Calculated properties

Compound, Symmetry, System, Method, Remark, Result
zinc-blende CdTe, F-43m, "Sn on Cd's site, in its lowest form at each charge", hybrid DFT (HSE06), not checked against measurements, "diagonal component of the isotropic elastic dipole tensor, P11 = P22 = P33 (charge state +2, EF at VBM, positive for lattice expansion) 4.3 eV"
cubic BAs, No. 216, "Bi on the B site (Bi_B), lowest-energy configuration for each charge state", DFT (r2SCAN), not checked against measurements, "diagonal component of the isotropic elastic dipole tensor, P11 = P22 = P33 (charge state +2, EF at VBM, positive for lattice expansion) 26.0 eV"
AlAs, -, "Cu on the Al site (Cu_Al), lowest-energy configuration for each charge state", hybrid DFT (HSE06), not checked against measurements, "diagonal component of the isotropic elastic dipole tensor, P11 = P22 = P33 (charge state -2, EF at VBM, positive for lattice expansion) -0.6 eV"
MgO, -, "Re on the Mg site (Re_Mg), lowest-energy configuration for each charge state", hybrid DFT (HSE06), the supercell may bias an open shell's anisotropy; not checked against measurements, "diagonal component of the isotropic elastic dipole tensor, P11 = P22 = P33 (charge state +2, EF at VBM, positive for lattice expansion) 6.2 eV"
rock-salt TiC, Fm-3m, Y on Ti's site, DFT (r2SCAN), not checked against measurements, isotropic elastic dipole (positive for lattice expansion) 17.8 eV
zinc-blende InP, F-43m, "Au on In's site, in its lowest form at each charge", DFT (r2SCAN), -, "diagonal component of the isotropic elastic dipole tensor, P11 = P22 = P33 (charge state -2, EF at VBM, positive for lattice expansion) -2.9 eV"